DFT results

When Be$_2$Pb$_2$As$_3$P (R3m, No. 160) is calculated with PBEsol (remark: doubtful: the cell and its end members may not have kept one structure), the energy of mixing from BePbAs2 and BePbP2 in the R3m structure is 13.42 meV/atom.